formula & symmetry & theory & heat of formation [eV atom⁻¹] & experiment \\
\hline
brownmillerite Ca₂Fe₂O₅ & - & rVV10 & -2.28 & formation enthalpy -511.3 kcal/mol (298 K) \\
TaCl4 & C2/m & DFT (LDA) & -1.55 & formation enthalpy -1.461 eV/atom (monoclinic, 298 K) \\